Computed values

r²SCAN+rVV10 run on wz-Al0.75Sc0.25N with a cation-site Y concentration of 8.33%, (0001)-oriented film at -3% biaxial strain, single Al32Sc12Y4N48 special quasirandom structure (remark: this method missed its lab check) finished: high-frequency relative permittivity ε_∞ perpendicular to c = 5.03, high-frequency dielectric constant parallel to the c axis = 5.19
r²SCAN+rVV10 run on wurtzite AlN with Lu on 41.7% of the cation sites, stress-free, one quasi-random Al28Lu20N48 cell (remark: this method missed its lab check) finished: high-frequency relative permittivity ε_∞ perpendicular to c = 5.18, high-frequency dielectric constant parallel to the c axis = 5.37
DFT-LDA run on wz-GaN with a cation-site La concentration of 33.3%, (0001)-oriented film at +2% biaxial strain, single Ga32La16N48 special quasirandom structure (remark: the same calculation in r2SCAN+rVV10 missed its lab check) finished: high-frequency relative permittivity ε_∞ perpendicular to c = 7.58, high-frequency dielectric constant parallel to the c axis = 7.41
DFT-LDA run on wurtzite GaN alloyed with Be and Si at 12.5% and 12.5% of the cation sites, respectively, stress-free, Ga36Be6Si6N48 SQS supercell, one configuration (remark: the same calculation in r2SCAN+rVV10 missed its lab check) finished: high-frequency relative permittivity ε_∞ perpendicular to c = 5.43, high-frequency dielectric constant parallel to the c axis = 5.64
DFT-LDA run on wurtzite GaN alloyed with Ca and Si at 4.17% and 4.17% of the cation sites, respectively, stress-free, Ga44Ca2Si2N48 SQS supercell, one configuration (remark: the same calculation in r2SCAN+rVV10 missed its lab check) finished: high-frequency relative permittivity ε_∞ perpendicular to c = 5.65, high-frequency dielectric constant parallel to the c axis = 5.81
GGA-PBEsol run on wz-ZnO with a cation-site Be concentration of 8.33%, (0001)-oriented film at -2% biaxial strain, single Zn44Be4O48 special quasirandom structure (remark: the same calculation in r2SCAN+rVV10 missed its lab check) finished: high-frequency relative permittivity ε_∞ perpendicular to c = 4.81, high-frequency dielectric constant parallel to the c axis = 4.99
HSE run on wz-Al0.75Sc0.25N with a cation-site In concentration of 4.17%, stress-free, Al34Sc12In2N48 SQS supercell, one configuration (remark: the same calculation in r2SCAN+rVV10 missed its lab check) finished: high-frequency relative permittivity ε_∞ perpendicular to c = 4.67, high-frequency dielectric constant parallel to the c axis = 4.87
GGA-PBEsol run on wz-AlN with a cation-site Sc concentration of 25%, (0001)-oriented film at -1% biaxial strain, single Al36Sc12N48 special quasirandom structure (remark: the same calculation in r2SCAN+rVV10 missed its lab check) finished: high-frequency relative permittivity ε_∞ perpendicular to c = 5.18, high-frequency dielectric constant parallel to the c axis = 5.45